DFT results

CH3CH2I* dissociation to C2H5* + I* on Cl/Ru(0001) with 5.9 Cl atoms/nm², A = 1.02 nm²
functional: RPBE//rev-vdW-DF2
remark: any barrier to entering the layer is left out
transition-state energy relative to the gas-phase reactant: 1.14 eV

H abstraction from CH3CH(CH3)OH* forming CH3CH(CH2)OH* and H* on Mo(110) functionalized with 2.3 acac per nm², 1.75 nm² cell, acac: acetylacetonate
functional: rev-vdW-DF2
remark: this method missed its lab check on clean surfaces' barriers; the layer has a lower arrangement that the search missed; any barrier to entering the layer is left out
transition-state energy relative to the gas-phase reactant: 0.23 eV

surface reaction Al(CH3)3* → Al(CH3)2* + CH3* on the (211) facet of Rh precovered with 1.7 acac nm⁻², 1.78 nm² cell, acac: acetylacetonate
functional: r2SCAN+rVV10//rev-vdW-DF2
remark: the same calculation in rev-vdW-DF2 missed its lab check on clean surfaces' barriers; any barrier to entering the layer is left out; only an estimate, as no saddle converged; the slab's lower magnetic state isn't used
transition-state energy relative to the gas-phase reactant: -2.59 eV